With DFT-PBEsol, we obtain for FeCoNi2B2 [Fmm2, No. 42] an a of 4.160 Å, a b-axis length of 7.038 Å, a c-axis length of 6.972 Å, a ρ_calc of 8.258 g cm⁻³, an average nearest-neighbor distance ⟨dNN⟩ of 2.105 Å and a minimum distance between any two atoms of 2.080 Å.
Calculations on a (110)-oriented film of BaTe (about 10 Å thick) with DFT-PBEsol yield a calculated band gap of 1.48 eV.
With DFT-PBE, we obtain for the (11-20) surface of YAuGe [P63mc] (9.0 Å film) an electron affinity (EA) of 3.94 eV.
Calculations on the (10-10) surface plane of Hf2ZrTa3N6 [P-62m, No. 189] (4.6 Å film) with DFT-PBE yield a work function φ of 3.92 eV.
Calculations on the point defect V_Ge^{0} (8-fold site) in C49 HfGe2 (30-atom cell) with DFT-PBEsol yield a mean density of states in a window of roughly ±0.4 eV centred on EF of 0.278 states/eV per atom.
Calculations on a neutral Mg vacancy in MgZn2Te3 [Pmm2] (24-atom cell) with DFT-PBEsol (remark: doubtful: the moment doesn't fit the electron count, so bands are partly filled on this k-mesh) yield a total spin moment ms of the cell of 0.589 μB and a maximum atom-resolved spin moment of 0.089 μB.
Calculations on the (100) surface plane of LaSH [P4/nmm, No. 129] (4.1 Å film) with DFT-PBE yield an electron affinity (EA) of 2.83 eV.
With EAM (force field), we obtain for the (010) surface of TiCuAl4 [Amm2] (3.9 Å film) a γ_surf of 1.19 J m-2.
With PBE+D3(BJ), we obtain for Te substituting for Br (next to 3 Pb) in Pb2SnBr2I4 [P3m1] (1 in 8) a total spin moment ms of the cell of 0.999 μB and a maximum atom-resolved spin moment of 0.265 μB.
Calculations on MgV2O6 [Amm2, No. 38] with PBE+U yield a calculated widest band gap in the vicinity of the Fermi level of 2.489 eV and a calculated ε(lowest unoccupied) − ε(highest occupied) of 2.489 eV.
Calculations on the point defect As_O (site 1 of 5) in Pb2TiVO6 [P4/mmm, No. 123] (16.7% As) with DFT (LDA) yield an a of 3.786 Å, a c-axis length of 9.748 Å, a mean dopant-site bond length (CN = 2) of 2.634 Å and a relative change in volume per atom of 22.12 %.
With DFT (LDA), we obtain for In substituting for Sn in Pb2SnSe3 [P-3m1] (1 in 4) (remark: doubtful: it includes the strain energy of another functional's geometry) an energy of substitution of 0.24 eV.
Calculations on the (100) surface plane of TaW2Si6 [C2/m, No. 12] (15.8 Å film) with r2SCAN+SOC yield a calculated band gap of 0.00 eV.
Calculations on a (110)-oriented film of Ni2ZnGa (about 8 Å thick, with Pb for the outermost Ga) with DFT-PBEsol yield an average nearest-neighbor distance ⟨dNN⟩ of 2.439 Å, a thickness t measured between outermost atomic centres of 7.769 Å and a substituent–host NN distance in the slab of 2.697 Å.
Calculations on the (0001) surface plane of β-Si3N4 [P63/m, No. 176] (7.3 Å film) with PBEsol+D3(BJ) (remark: doubtful: it includes the strain energy of another functional's geometry) yield a γ_surf of 3.39 J m-2. Experimentally, Si3N4 (phase not stated) has a mean surface energy of 1.8 J/m² (clean powder surface).
Calculations on a sheet of InGaS2 [R3m] (2 layers) with SevenNet-l3i5+D3(BJ) (machine-learned potential) yield a cleavage energy Ecl of 0.27 J m-2.